{"formula": "CaHgI3", "sg": "P-31m", "xc": "r2SCAN+rVV10", "ΔHf [eV atom⁻¹]": -1.12}
{"formula": "Mn3Si3B2O12", "sg": "Ia-3d", "xc": "r2SCAN+U", "ΔHf [eV atom⁻¹]": -2.27}
{"formula": "RbS", "sg": "P63/mmc", "xc": "r2SCAN+rVV10", "ΔHf [eV atom⁻¹]": -1.10}
{"formula": "Cs2ThF6", "sg": "I4/mmm", "xc": "HSE06 hybrid DFT", "ΔHf [eV atom⁻¹]": -3.64}
{"formula": "L12 Ni3Sn", "sg": "Pm-3m", "xc": "r2SCAN meta-GGA", "ΔHf [eV atom⁻¹]": -0.13, "measured": "Ni3Sn (LT, P63/mmc): formation enthalpy = -99.6 kJ/mol (298 K, nominal composition Ni0.74Sn0.26, tin solution calorimetry)"}
{"formula": "GdZnBr5", "sg": "P4/n", "xc": "r2SCAN meta-GGA", "ΔHf [eV atom⁻¹]": -1.62}
{"formula": "CaPt", "sg": "Pm-3m", "xc": "r2SCAN meta-GGA", "ΔHf [eV atom⁻¹]": -0.92}
{"formula": "RhVO4", "sg": "Pnc2", "xc": "r2SCAN meta-GGA", "ΔHf [eV atom⁻¹]": -1.84}
{"formula": "LiHSO4", "sg": "P1", "xc": "r2SCAN+rVV10", "ΔHf [eV atom⁻¹]": -1.63, "measured": "LiHSO4 (P21/c): formation enthalpy = -1143 kJ/mol"}
{"formula": "CrH2", "sg": "Fm-3m", "case": "spin-unpolarized", "xc": "DFT (PBE)", "ΔHf [eV atom⁻¹]": 0.07}
{"formula": "CsSb", "sg": "P3121", "xc": "HSEsol", "ΔHf [eV atom⁻¹]": -0.48}
{"formula": "HfMn3RuRh3", "sg": "R-3m", "xc": "r2SCAN meta-GGA", "ΔHf [eV atom⁻¹]": -0.54}
{"formula": "BaPb2TeO6", "sg": "R3", "xc": "r2SCANh", "ΔHf [eV atom⁻¹]": -1.65}
{"formula": "InSbF6", "sg": "R-3", "xc": "r2SCAN+rVV10", "ΔHf [eV atom⁻¹]": -2.43}
{"formula": "EuPtSi", "sg": "P213", "xc": "DFT (PBE)", "ΔHf [eV atom⁻¹]": -1.05}
{"formula": "Tl5Ni2Cl9", "sg": "C2/m", "xc": "r2SCAN+U", "ΔHf [eV atom⁻¹]": -1.08}
{"formula": "La3ScSb2As3", "sg": "P63/mcm", "xc": "r2SCAN meta-GGA", "ΔHf [eV atom⁻¹]": -1.43}
{"formula": "YFe4Cu2", "sg": "P42/mnm", "xc": "r2SCAN meta-GGA", "ΔHf [eV atom⁻¹]": 0.07}
{"formula": "SrRh6Sb4", "sg": "P-6m2", "xc": "r2SCAN meta-GGA", "ΔHf [eV atom⁻¹]": -0.60}
{"formula": "CaIr2Zn2", "sg": "P4/nmm", "xc": "r2SCAN meta-GGA", "ΔHf [eV atom⁻¹]": -0.24}
{"formula": "Ti5Sn2S12", "sg": "C2/m", "xc": "r2SCAN+rVV10", "ΔHf [eV atom⁻¹]": -1.27}
{"formula": "Li2Mn3S4", "sg": "I-42m", "xc": "r2SCAN meta-GGA", "ΔHf [eV atom⁻¹]": -1.23}
{"formula": "alpha-ThSi2-type LaSi2", "sg": "I41/amd", "xc": "r2SCAN meta-GGA", "ΔHf [eV atom⁻¹]": -0.70, "measured": "formation enthalpy = -183 kJ/mol (298 K)"}
{"formula": "Ca2Hf5O12", "sg": "P-1", "xc": "DFT (PBE)", "ΔHf [eV atom⁻¹]": -3.37}